Ag8Al in I4/mmm was studied in r2SCAN, where its average volume per atom equals 17.0 Å³/atom.
CuGa3As2Te2 in P-4m2 was studied in r2SCAN, on the structure from HSEsol, of the electrons alone, at long wavelengths, where its n (r²SCAN) equals 3.447 and its optical birefringence from the r2SCAN functional equals 0.078.
Within r2SCAN, a (10-3) slab of Pt2Y6C in P21/c, monoclinic is found to have a surface energy σ of 1.12 J/m2.
GaMgAgTe3 in Cm, monoclinic was studied in DD-r2SCANH with spin-orbit coupling, where its excess of the smallest direct bandgap over the fundamental bandgap at the DD-r2SCANH level equals 0.00 eV.
Within r2SCAN+rVV10, In2RhLa5 in I4/mcm, tetragonal is found to have a maximum local magnetic moment of 0.22 μB, a Js of 0.06 T and an absolute value of the spin polarization at EF of 42 %.
Sr4Ni3O9 in P321 was studied in r2SCAN+U (remark: the magnetic order is undecided), where its magnetic moment per atom equals 0.04 Bohr magnetons per atom.
Within linear response in r2SCAN, MgCu2-type Al2La is found to have a total EPC strength of 0.63.
Sc2GeTe4 in C2/m, monoclinic was studied in HSE06 with spin-orbit coupling, where its E_inv (HSE06, negative for inverted bands) equals 1.21 eV, its HSE06 band gap including spin–orbit coupling equals 0.59 eV and its HSE06 topological band gap equals 0.00 eV.
A (100) slab of Zr2SrO5 in Pnma, orthorhombic was studied in r2SCAN, where its surface energy σ equals 0.90 J/m2.
Within r2SCAN, a (11-20) slab of Bi2FeY6 in P-62m, hexagonal is found to have a surface energy σ of 0.88 J/m2.
Within r2SCAN, GeNbO4 in I41/amd, tetragonal is found to have an average volume per atom of 11.5 Å³/atom.
Within Meep, on r2SCAN, IrMn2 in Cmmm, orthorhombic is found to have a contrast of the reticle's dense line/space pattern of 92.9 % and a mask ΔBF between two pitches of 12.8 nm.